According to vdW-DF3-opt1, Rb2LaBiS4 in P2/m, monoclinic has a m_h* (harmonic average over directions) of 0.666 m_e.